First-principles data

1. bare Mo(110), MoOF4 adsorbed on a full inhibitor layer of bis(dimethylamino)dimethylsilane (bound by SiMe2(NMe2)2 → SiC6H17N2* + ½ H2; 2.0 per nm²), 1.54 nm² cell: r²SCAN+rVV10 (remark: the inhibitors move aside, over an unknown barrier) d_min(O_molecule–Mo_surface) 2.05 Å, shortest Mo–Mo distance between the molecule and the surface 2.63 Å, height of the precursor's Mo relative to the undisturbed layer's topmost non-H atom -3.2 Å, Bader charge of the adsorbate -2.42 e
2. amorphous Si3N4 surface with 4.3 NH2 nm⁻² and 4.3 NH nm⁻², reaction RuO4 → RuO4* (in which the surface's Si-N bond parts) at a full inhibitor layer of HCOOH (bound by HCOOH + NH2* → CHO2* + NH3; 4.3 per nm²), 1.16 nm² supercell, gas pressure 10 Pa: transition-state theory on optB88-vdW//r²SCAN+rVV10 (remark: not checked against measurements; from a constrained structure, not a true saddle; its edge-sharing tetrahedra may be unusually reactive; one patch of a glass that a learned potential made; other bonds change too; the final products' energy is unknown; the slab has a lower form; with estimated vibrations) base-10 logarithm of the per-site net rate in s⁻¹ at 150 °C, assuming no competing reactions -37.6, base-10 logarithm of the per-site net rate in s⁻¹ at 250 °C, assuming no competing reactions -30.3, base-10 logarithm of the per-site net rate in s⁻¹ at 350 °C, assuming no competing reactions -25.2
3. amorphous SiO2 with 4.1 OH per nm², reaction O-SiHMe2* + H2O → O-SiMe2(OH)* + H2 (co-reactant's ligand exchange; following O-H* + SiH2Me2 → O-SiHMe2* + H2; the grafted Si is bonded to one O of the surface), 1.45 nm² cell: RPBE//r²SCAN+rVV10 (remark: not checked against measurements; one patch of a glass that a learned potential made) energy of adsorption before reaction, with negative values for bound states -0.26 eV, reaction energy from separated reactants to separated products -0.99 eV, best-site reaction energy including product desorption, from separated reactants to separated products (best of the sites found) -0.99 eV, ΔE_rxn from the separated reactants to the adsorbed products, prior to desorption -0.96 eV, energy cost of desorbing the gaseous product from the surface -0.03 eV
4. ruthenium metal (Ru) (space group P63/mmc), cleavage through a sheet of interstitial H in the (0001) plane, H coverage of the plane 31.58 atoms nm⁻² or 2 per primitive 1×1 cell, no net cell charge, cleavage through a 2.13 Å interlayer gap: r²SCAN rigid-body separation energy E_sep at a crack opening of 0.25 Å 0.367 J/m², rigid-body separation energy E_sep at a crack opening of 0.45 Å 0.935 J/m², rigid-body separation energy E_sep at a crack opening of 0.65 Å 1.531 J/m², rigid-body separation energy E_sep at a crack opening of 0.9 Å 2.178 J/m², rigid-body separation energy E_sep at a crack opening of 1.4 Å 2.985 J/m², rigid-body separation energy E_sep at a crack opening of 2.2 Å 3.453 J/m²
5. indium gallium zinc oxide (InGaZnO4) (space group P2/m), Li dopant on a Zn site, no cation disorder, net spin moment per supercell 1 μB in charge state 0 and 0 μB in charge state -1: HSE (remark: such energies were too low in their lab check) photon energy of vertical emission on electron capture at charge 0, if radiative 1.00 eV, vertical optical transition energy for hole ionization at q = 0 2.02 eV
6. a-Al2O3 (7.2 OH/nm²), reaction O-H* + Mo(NtBu)2(NMe2)2 → O-Mo(NtBu)(NHtBu)(NMe2)2* (Mo(NtBu)2(NMe2)2 = bis(tert-butylimido)bis(dimethylamido)molybdenum), slab cell with a surface area of 2.22 nm²: r²SCAN+rVV10 (remark: one patch of a glass that a learned potential made; the product is barely a minimum; the slab has a lower form) d(H–N) of the new bond in the product 1.11 Å, d(Mo–O) of the new bond in the product 2.06 Å
7. H/Si(001)-(2×1) (fully covered apart from the reacting sites), band of the antisymmetric stretch of H bonded to B and Si (mixed with the symmetric stretch of H bonded to B and Si; one mode per cell) at the reacting site after the step B2H6(g) → BH3* + BH3(g) (at the two atoms of one dimer (bare Si and bare Ge)), A_cell = 2.4 nm²: r²SCAN+rVV10 (remark: the product may have lower forms) participation of the named motion in the band 58 %
8. clean TiN(100) surface, MoF6 adsorbed on a full inhibitor layer of ethanol (bound by EtOH → C2H5O* + ½ H2; 6.7 per nm²), less one molecule per cell,, 1.78 nm² supercell, gas pressure 10 Pa: transition-state theory on optB88-vdW//r²SCAN+rVV10 (remark: not checked against measurements; with estimated vibrations) log10 θ_eq of the intact molecule at 400 °C, neglecting reactions 0.0
9. hydroxylated monoclinic HfO2(-111), with 2.3 terminal OH and 2.3 bridging OH per nm², band of the O-H stretch of weakly hydrogen-bonded OH bonded to Hf (the higher in wavenumber of 2 such; one mode per cell) at the reacting site after the step O-H* + HfI4 → O-HfI3* + HI, 1.3 nm² cell: rev-vdW-DF2 (remark: such values missed their lab check in r2SCAN+rVV10; the product may have lower forms) vibrational frequency in the harmonic approximation 3622 cm^-1
10. bare monoclinic ZrO2(-111), etch step CCl4(g) → CCl3 (near the surface, with no covalent bond to it) + Cl (on 1 Zr), where the CCl3 is held as a cation (CCl4 breaking its C-Cl bond), 1.33 nm² cell: transition-state theory on r²SCAN+rVV10 (remark: not checked against measurements) log10 of the gas-surface reaction rate per open site in s⁻¹ at 1 Torr and 250 °C, gas phase as the initial state -1.4, log10 of the gas-surface reaction rate per open site in s⁻¹ at 1 Torr and 600 °C, gas phase as the initial state 0.0, lg(k/s⁻¹) at 25 °C, reactant already adsorbed -5.3, lg(k/s⁻¹) at 250 °C, reactant already adsorbed 2.6, lg(k/s⁻¹) at 600 °C, reactant already adsorbed 6.7
11. substitutional ruthenium on an zirconium site in a-Zr41Si11N48, site-averaged: PBEsol on r²SCAN geometries (remark: not checked against measurements; a learned potential made the glass; some hops don't start from their lowest state; some hops end in hardly any well; sites were chosen for an easy hop of the host's atom) migration energy for exchange with a neighbouring Zr vacancy 1.42 eV
12. gallium(III) phosphide (GaP), As dopant on a Ga site, charge 0, atom: Ga with 4 P at 2.36 Å, 3.9 Å from the defect: PBEsol ΔSCF on r²SCAN geometries (remark: such values missed their lab check, which had only other elements) ΔE_B(Ga 2p) relative to the perfect crystal 0.04 eV
13. dissociation of AlHFCl into AlHF and Cl in the gas phase: ωB97M-V//ωB97X-D3(BJ) (remark: not checked against measurements) 0 K bond dissociation energy 5.16 eV
14. hexagonal layered GaN with the atomic layers fixed flat, σ_ij = 0 for all components: LDA lattice parameter a 3.278 Å, c-axis lattice parameter 4.679 Å
15. gaseous Ga2(C8H14BO)2(tBu)4 (C8H14BO has SMILES [O-]B1C2CCCC1CCC2), from the crystal with space group P1, 1 formula unit per primitive cell: rev-vdW-DF2 electric dipole moment 0.07 D, mean r(Ga–O) 2.033 Å, mean r(Ga–C) 2.033 Å
16. gas-phase dissociative electron attachment e⁻ + ZnMeEt → ZnMe + C2H5⁻: r²SCAN-D4//ωB97X-D3(BJ) (remark: not checked against measurements) thermodynamic threshold energy at 0 K 3.08 eV